DFT results

[r2SCAN] (0 1 0) Cs₅KTi₂O₇ surface [Pc, #7]: E_surf = 0.44 J m⁻²
[r2SCAN] (2 1 1) Ta₂BeB₂ surface [P4/mbm, #127]: E_surf = 2.88 J m⁻²